Simulation summary

rhombohedral PdTe (palladium monotelluride) (#160), Pd(i)^0 center, 30-atom simulation cell by BEEF-vdW → average DOS within approximately ±0.4 eV of the Fermi level 0.477 states/eV per atom
CaPdNi3B (P6/mmm), Ga substituting for B, 1 in 6 by PBEsol → average DOS within approximately ±0.4 eV of the Fermi level 0.586 states/eV per atom
karelianite (vanadium sesquioxide), Mg(V) center, dopant: Mg, 6.25% by r2SCAN+D3(BJ)-ATM → average DOS within approximately ±0.4 eV of the Fermi level 0.431 states/eV per atom, spin polarisation near the Fermi level 99.14 %, net spin magnetisation per cell 29 μ_B, maximum site-projected spin moment 1.685 μ_B
rhombohedral Ta5Ga2C3 (#166) by LDA → average DOS within approximately ±0.4 eV of the Fermi level 0.286 states/eV per atom